{"formula": "LuCuAs₂", "sg": "P4/nmm", "case": "Mn_Cu, substituted fraction x = 1/8", "xc": "SevenNet-0 (machine-learned potential)", "substitution energy [eV]": -0.06}
{"formula": "fergusonite yttrium tantalate", "sg": "C2/c", "case": "substitutional vanadium on the tantalum site, substituted fraction x = 1/4", "xc": "PET-OMAD-S (machine-learned potential)", "substitution energy [eV]": 1.88}
{"formula": "ScHf2B6", "sg": "P-31m", "case": "Zr substituting for Hf, 1 in 12", "xc": "DFT (PBEsol)", "substitution energy [eV]": 0.09}
{"formula": "IrNiSi", "sg": "F4̄3m", "case": "Zn_Si, substituted fraction x = 1/8", "xc": "HSE06 hybrid DFT", "remark": "doubtful", "substitution energy [eV]": 3.04}